Computed values

Crystal & Case & Method & Remark & E(most strongly bound state found) − E(separated reactants) [eV] & Reaction energy from the most strongly bound state found to the separated products [eV] \\
\hline
fluorine-passivated wurtzite ZnO(10-10) with 11.9 fluorine atoms per nm² & ligand transfer F* + HfCl4 → Cl* + HfFCl3, which hands Cl to a top Zn atom (originally bonded to 4 F and 1 O), in-plane supercell area: 1.34 nm2 & ωB97M-V//r2SCAN+rVV10 & not checked against measurements; the surface is metastable, as it has a lower form & -2.67 & 1.94 \\